When CoCp(CO)2 adsorbed on Si-terminated CoSi2(111) precovered with 3.4 (Cp) per nm² (slab cell with a surface area of 1.49 nm²) is calculated with optB88-vdW//rev-vdW-DF2 (remark: the same calculation in rev-vdW-DF2 missed its lab check on clean surfaces; the search may have missed a lower arrangement of the layer; it binds differently on the clean surface), the ΔΔE_ads vs. clean surface (positive = weaker binding) is 0.48 eV.
When a Cl atom (bonded to 2 Hf of the surface) of reacted Si2Cl6 (split into Cl5FSi2 (with F from the slab, on Hf) and Cl (on Hf)) on F-terminated amorphous HfO₂ (6.7 F nm⁻²) (adsorbed at an areal density of 0.84/nm²) is calculated with r²SCAN ΔSCF on r²SCAN+rVV10 geometries (remark: not checked against measurements; one small patch, and a learned potential made the glass; the surface is metastable, as it has a lower form; other products may be lower), the Cl 2p3/2 binding energy shift relative to Cl bonded to Si in gas-phase Si₂Cl₆ is -1.88 eV, the initial-state term of ΔE_B(Cl 2p3/2) relative to Cl attached to Si in Si₂Cl₆ gas is -0.52 eV and the final-state relaxation contribution to the Cl 2p3/2 chemical shift from chlorine bonded to silicon in the free Si₂Cl₆ molecule is -1.36 eV.
We ran r²SCAN+rVV10 on the band of the umbrella of CH3 bonded to N (mixed with the antisymmetric deformation of CH3 bonded to N; 6 modes per cell) at the reacting site after the step Hf-O-H* + Hf(NMe2)4 → Hf-O-Hf(NMe2)3* + HNMe2 (earlier: HfCl4 binds at O-H and loses Cl as HCl, then H2O replaces the grafted group's Cl with OH, releasing HCl (three times)) on hydroxylated α-cristobalite SiO₂(101) (single silanols, 4.9 OH/nm²) (1.6 nm² per periodic cell) (remark: such values missed their lab check in r2SCAN+rVV10; the product may have lower forms) and found that its minimum harmonic wavenumber among the band's modes is 1419 cm^-1 and its ω_harm (highest mode of the band) is 1456 cm^-1.
We ran DFT (r2SCAN) on the Hᵢ-Ge_Si associate in beta-silicon nitride (P6₃/m, no. 176) (net magnetization 0 μB (q = +1), 1 μB (q = 0)) (remark: it has rearranged away from the named sites; one charge is never the lowest (negative U); one vibration describes it poorly; from an extrapolated curve; such values missed their lab check) and found that its Huang–Rhys S of the final charge state 0 after a vertical transition at the geometry of charge state +1 is 76.
When the aqueous conversion of [Hg(C3H3O4)(H2O)4]⁺ (distorted trigonal bipyramidal, singlet, ligand bound by 1 carboxyl O, protonated at carboxyl O) to [Hg(C3H3O4)(H2O)3]⁺ (tetrahedral, singlet, ligand bound by 1 carboxyl O, protonated at carboxyl O) (balanced by liquid water; ligand, in any protonation state: malonate) is calculated with r²SCAN-D4/SMD//B3LYP-D4 with no outer waters (remark: not checked against measurements), the ΔG⦵ at 25 °C is 5.3 kJ mol⁻¹.
When IrF₂* → IrF* + F* on Ir(100) is calculated with rev-vdW-DF2 (remark: this method puts whole depositions too far uphill), the reaction energy at infinite separation of the adsorbed species is -0.67 eV.
When H_i defect in amorphous In-Ga-Zn oxide, cation ratio In:Ga:Zn = 1:2:1 (sample #3 (171 atoms), Fermi level at the CBM, relative to ½H₂) is calculated with HSE06 (relaxed in HSE06) (remark: a learned potential made the glass; the activation energy is too high, to judge by measurements), the E_form,min + E_mig (long-range), charge +1 is 0.51 eV.
When Ru_Sb in BiSbTe₃ (P2/m, no. 10) (alloy with ordered site occupancies, growth conditions best suited to forming the defect, μ_Ru − μ_Ru(elemental) = -0.92 eV, μ_Sb − μ_Sb(elemental) = -0.09 eV) is calculated with r²SCAN+rVV10 with HSE06 band edges (remark: an unsure finite-size correction; the defect may not keep this charge in a larger cell; not checked against measurements), the formation energy at the VBM for charge state +3 is 2.47 eV, the formation energy at the VBM for charge state +2 is 2.21 eV and the formation energy at the VBM for charge state +1 is 1.92 eV.
When an H atom (neighbours In at 1.87 Å (which has 5 O), In at 1.94 Å (4 O); nearest O at 2.62 and 2.74 Å) at an O vacancy with one H 2.2 Å away (charge -1; as H on metal; the missing O was bonded to 1 In and 2 Ga; the metals nearest to the vacant site are Ga at 1.0 Å, Ga at 1.8 Å, In at 2.7 Å, In at 3.0 Å and Zn at 3.4 Å) in amorphous In-Ga-Zn oxide (In:Ga:Zn = 2:1:1) is calculated with HSE06 on r²SCAN geometries (remark: such values missed their lab check, which had only other elements; a learned potential made the glass; metals trap two of the electrons, and in HSE06 such forms are almost never as stable as charge +1), the C_Q (e²qQ/h) of ²H is 0.063 MHz and the η (EFG) is 0.15.
We ran ωB97M-V//PBE0-D3(BJ) on the gas-phase reaction [ZnH(OMe)]2 → 2 ZnH(OMe) (remark: not checked against measurements) and found that its ΔG (500 K, 1 bar) is 82 kJ mol⁻¹ and its ΔG (700 K, 1 bar) is 48 kJ mol⁻¹.
When the V_C-F_C associate in 4H-silicon carbide (P6₃mc, no. 186) (C(k) and C(k) sites, total magnetization 0 μ_B (q = +1) and 1 μ_B (q = 0), metastable structure at q = +1) is calculated with HISS (remark: this method missed its lab check), the (0/+) CTL above the VBM is 2.37 eV and the (0/+) CTL below the CBM is 1.31 eV.
When Ge_Y in cubic yttrium oxide (charge 0, spin 1/2, on the Y site with 6 O at a mean 2.28 Å, about C3 symmetry, nucleus: Y with 6 O at 2.24 to 2.35 Å, 3.79 Å from the atom with the most spin, mean of 3 alike) is calculated with DD-PBE0 on HSE06 geometries (remark: this charge is never the stable one), the spin-up minus spin-down electron count in the atom's Voronoi cell is 0.005 electrons.